First-principles data

Within r2SCAN meta-GGA, strontium lead oxide (Sr3PbO4) (space group Pm-3m) is found to have a ρ of 6.419 g/cc, an avg. NN distance rNN of 2.585 angstrom, a unit-cell parameter a of 5.169 angstrom, a mean separation ⟨d⟩ between strontium and its 6 closest neighbors of 2.585 angstrom and a mean separation ⟨d⟩ between lead and its 6 closest neighbors of 2.585 angstrom.